First-principles data

Formula & Symmetry & expt. & Functional & Remark & Result \\
\hline
VTaZrO6 & P42nm & - & r²SCAN+U & - & highest phonon frequency ω_max 831 cm⁻¹; average phonon frequency 362 cm⁻¹; Debye characteristic temperature from the first moment of the phonon spectrum 694 K; maximum phonon gap width Δω_max 36 cm⁻¹; ZPE 67.3 meV per atom; specific heat capacity at constant volume c_V (T = 298 K) 0.409 J g⁻¹ K⁻¹ \\
Be5Pt & F-43m & - & r²SCAN & may be too low, without LO-TO splitting & highest phonon frequency ω_max 886 cm⁻¹ \\
BiAgOSe & P4/nmm & - & r²SCAN & - & highest phonon frequency ω_max 484 cm⁻¹; frequency of the uppermost LO branch as q → 0 484 cm⁻¹; average phonon frequency 156 cm⁻¹; Debye characteristic temperature from the first moment of the phonon spectrum 299 K; maximum phonon gap width Δω_max 52 cm⁻¹; ZPE 29.0 meV per atom \\
Sc4SiSe3 & I4/mmm & - & r²SCAN & - & highest phonon frequency ω_max 369 cm⁻¹; average phonon frequency 188 cm⁻¹; Debye characteristic temperature from the first moment of the phonon spectrum 361 K; maximum phonon gap width Δω_max 53 cm⁻¹; ZPE 35.0 meV per atom; specific heat capacity at constant volume c_V (T = 298 K) 0.416 J g⁻¹ K⁻¹ \\
ε-Cu3Sb & Pmmn & - & r²SCAN & - & highest phonon frequency ω_max 204 cm⁻¹; average phonon frequency 119 cm⁻¹; Debye characteristic temperature from the first moment of the phonon spectrum 229 K; maximum phonon gap width Δω_max 0 cm⁻¹; ZPE 22.2 meV per atom; specific heat capacity at constant volume c_V (T = 298 K) 0.310 J g⁻¹ K⁻¹ \\
ordered Ca2Ge0.5Si0.5 & R-3m & - & r²SCAN & - & highest phonon frequency ω_max 279 cm⁻¹; frequency of the uppermost LO branch as q → 0 276 cm⁻¹; average phonon frequency 161 cm⁻¹; Debye characteristic temperature from the first moment of the phonon spectrum 310 K; maximum phonon gap width Δω_max 0 cm⁻¹; ZPE 30.0 meV per atom \\
Mn(CO3)2 & P21/c & - & r²SCAN+U & - & highest phonon frequency ω_max 1574 cm⁻¹; average phonon frequency 619 cm⁻¹; Debye characteristic temperature from the first moment of the phonon spectrum 1188 K; maximum phonon gap width Δω_max 301 cm⁻¹; ZPE 115.2 meV per atom; specific heat capacity at constant volume c_V (T = 298 K) 0.729 J g⁻¹ K⁻¹ \\
CoMgSrF6 & P-31c & - & r²SCAN+U & - & highest phonon frequency ω_max 527 cm⁻¹; frequency of the uppermost LO branch as q → 0 527 cm⁻¹; average phonon frequency 265 cm⁻¹; Debye characteristic temperature from the first moment of the phonon spectrum 508 K; maximum phonon gap width Δω_max 12 cm⁻¹; ZPE 49.2 meV per atom \\
Al2TeSe2 & I41md & - & r²SCAN+rVV10 & - & highest phonon frequency ω_max 443 cm⁻¹; frequency of the uppermost LO branch as q → 0 443 cm⁻¹; average phonon frequency 199 cm⁻¹; Debye characteristic temperature from the first moment of the phonon spectrum 383 K; maximum phonon gap width Δω_max 57 cm⁻¹; ZPE 37.1 meV per atom \\
EuCsSiS4 & P212121 & - & r²SCAN+rVV10 & may be too low, without LO-TO splitting & highest phonon frequency ω_max 543 cm⁻¹ \\
Ta2InBiO8 & P-1 & - & r²SCAN & - & highest phonon frequency ω_max 875 cm⁻¹; average phonon frequency 338 cm⁻¹; Debye characteristic temperature from the first moment of the phonon spectrum 649 K; maximum phonon gap width Δω_max 0 cm⁻¹; ZPE 62.9 meV per atom; specific heat capacity at constant volume c_V (T = 298 K) 0.287 J g⁻¹ K⁻¹ \\
4H-silicon carbide & P63mc & Debye temperature 1300 K (4H, 300 K); SiC (phase not stated): zone-centre LO phonon 970 cm⁻¹ (infrared lattice spectrum) & r²SCAN & - & highest phonon frequency ω_max 978 cm⁻¹; frequency of the uppermost LO branch as q → 0 978 cm⁻¹; average phonon frequency 602 cm⁻¹; Debye characteristic temperature from the first moment of the phonon spectrum 1156 K; maximum phonon gap width Δω_max 109 cm⁻¹; ZPE 112.0 meV per atom \\
Pd3Ca2O8 & C2/m & - & r²SCAN & - & highest phonon frequency ω_max 666 cm⁻¹; frequency of the uppermost LO branch as q → 0 666 cm⁻¹; average phonon frequency 378 cm⁻¹; Debye characteristic temperature from the first moment of the phonon spectrum 725 K; maximum phonon gap width Δω_max 18 cm⁻¹; ZPE 70.3 meV per atom \\
BiYCa2O6 & R3 & - & r²SCAN & - & highest phonon frequency ω_max 650 cm⁻¹; frequency of the uppermost LO branch as q → 0 649 cm⁻¹; average phonon frequency 310 cm⁻¹; Debye characteristic temperature from the first moment of the phonon spectrum 595 K; maximum phonon gap width Δω_max 82 cm⁻¹; ZPE 57.6 meV per atom \\
OsCuCl6 & C2/m & - & r²SCAN+rVV10 & may be too low, without LO-TO splitting & highest phonon frequency ω_max 365 cm⁻¹ \\
Fe7Co & P4/mmm & - & r²SCAN & - & highest phonon frequency ω_max 317 cm⁻¹; average phonon frequency 225 cm⁻¹; Debye characteristic temperature from the first moment of the phonon spectrum 432 K; maximum phonon gap width Δω_max 0 cm⁻¹; ZPE 41.8 meV per atom; specific heat capacity at constant volume c_V (T = 298 K) 0.400 J g⁻¹ K⁻¹ \\
lead(II) fluoride & Fm-3m & zone-centre LO phonon 340 cm⁻¹ (fluorite, 100 K), Debye temperature 230 K (fluorite, low-temperature limit) & r²SCAN & - & highest phonon frequency ω_max 331 cm⁻¹; frequency of the uppermost LO branch as q → 0 327 cm⁻¹; average phonon frequency 150 cm⁻¹; Debye characteristic temperature from the first moment of the phonon spectrum 289 K; maximum phonon gap width Δω_max 48 cm⁻¹; ZPE 28.0 meV per atom \\
ZrCu4Te4 & I-42m & - & r²SCAN+rVV10 & - & highest phonon frequency ω_max 260 cm⁻¹; frequency of the uppermost LO branch as q → 0 257 cm⁻¹; average phonon frequency 129 cm⁻¹; Debye characteristic temperature from the first moment of the phonon spectrum 248 K; maximum phonon gap width Δω_max 48 cm⁻¹; ZPE 24.0 meV per atom \\
CuP2O6 & C2/c & - & r²SCAN & - & highest phonon frequency ω_max 1362 cm⁻¹; frequency of the uppermost LO branch as q → 0 1350 cm⁻¹; average phonon frequency 520 cm⁻¹; Debye characteristic temperature from the first moment of the phonon spectrum 997 K; maximum phonon gap width Δω_max 113 cm⁻¹; ZPE 96.7 meV per atom \\
magnesium indium telluride & R-3m & - & r²SCAN+rVV10 & - & highest phonon frequency ω_max 250 cm⁻¹; frequency of the uppermost LO branch as q → 0 241 cm⁻¹; average phonon frequency 117 cm⁻¹; Debye characteristic temperature from the first moment of the phonon spectrum 224 K; maximum phonon gap width Δω_max 11 cm⁻¹; ZPE 21.7 meV per atom \\
BiMgBa2As & Cmc21 & - & r²SCAN+rVV10 & - & highest phonon frequency ω_max 245 cm⁻¹; frequency of the uppermost LO branch as q → 0 245 cm⁻¹; average phonon frequency 112 cm⁻¹; Debye characteristic temperature from the first moment of the phonon spectrum 214 K; maximum phonon gap width Δω_max 17 cm⁻¹; ZPE 20.8 meV per atom \\
ZnBaTe2O7 & Ama2 & - & r²SCAN & - & highest phonon frequency ω_max 797 cm⁻¹; frequency of the uppermost LO branch as q → 0 797 cm⁻¹; average phonon frequency 340 cm⁻¹; Debye characteristic temperature from the first moment of the phonon spectrum 652 K; maximum phonon gap width Δω_max 0 cm⁻¹; ZPE 63.2 meV per atom \\
C8H6O2N2S4 & P-1 & - & r²SCAN+rVV10 & - & highest phonon frequency ω_max 3146 cm⁻¹; average phonon frequency 926 cm⁻¹; Debye characteristic temperature from the first moment of the phonon spectrum 1777 K; maximum phonon gap width Δω_max 1316 cm⁻¹; ZPE 172.3 meV per atom; specific heat capacity at constant volume c_V (T = 298 K) 0.880 J g⁻¹ K⁻¹ \\
Cr2VMoO6 & R3 & - & r²SCAN+U & - & highest phonon frequency ω_max 685 cm⁻¹; frequency of the uppermost LO branch as q → 0 677 cm⁻¹; average phonon frequency 393 cm⁻¹; Debye characteristic temperature from the first moment of the phonon spectrum 754 K; maximum phonon gap width Δω_max 17 cm⁻¹; ZPE 73.1 meV per atom \\
YZnAsO & R-3m & - & r²SCAN & - & highest phonon frequency ω_max 586 cm⁻¹; frequency of the uppermost LO branch as q → 0 585 cm⁻¹; average phonon frequency 214 cm⁻¹; Debye characteristic temperature from the first moment of the phonon spectrum 410 K; maximum phonon gap width Δω_max 49 cm⁻¹; ZPE 39.7 meV per atom \\
CuCa2O2F2 & I4/mmm & - & r²SCAN & may be too low, without LO-TO splitting & highest phonon frequency ω_max 603 cm⁻¹ \\
diiridium phosphide & Fm-3m & - & r²SCAN & - & highest phonon frequency ω_max 441 cm⁻¹; average phonon frequency 205 cm⁻¹; Debye characteristic temperature from the first moment of the phonon spectrum 393 K; maximum phonon gap width Δω_max 112 cm⁻¹; ZPE 38.1 meV per atom; specific heat capacity at constant volume c_V (T = 298 K) 0.163 J g⁻¹ K⁻¹ \\
WVO4 & P-1 & - & r²SCAN+U & - & highest phonon frequency ω_max 822 cm⁻¹; frequency of the uppermost LO branch as q → 0 813 cm⁻¹; average phonon frequency 385 cm⁻¹; Debye characteristic temperature from the first moment of the phonon spectrum 738 K; maximum phonon gap width Δω_max 0 cm⁻¹; ZPE 71.6 meV per atom \\
BaTaO3 & Pm-3m & - & r²SCAN & may be too low, without LO-TO splitting & highest phonon frequency ω_max 707 cm⁻¹ \\
CaC2O4·3H2O & P-1 & - & r²SCAN+rVV10 & - & highest phonon frequency ω_max 3632 cm⁻¹; frequency of the uppermost LO branch as q → 0 3632 cm⁻¹; average phonon frequency 964 cm⁻¹; Debye characteristic temperature from the first moment of the phonon spectrum 1850 K; maximum phonon gap width Δω_max 1445 cm⁻¹; ZPE 179.4 meV per atom \\
ScAuSrSe3 & P21/m & - & r²SCAN & has imaginary modes; may be too low, without LO-TO splitting & highest phonon frequency ω_max 271 cm⁻¹ \\
Rb4OBr2 & I4/mmm & - & r²SCAN+rVV10 & - & highest phonon frequency ω_max 327 cm⁻¹; frequency of the uppermost LO branch as q → 0 302 cm⁻¹; average phonon frequency 93 cm⁻¹; Debye characteristic temperature from the first moment of the phonon spectrum 179 K; maximum phonon gap width Δω_max 83 cm⁻¹; ZPE 17.4 meV per atom \\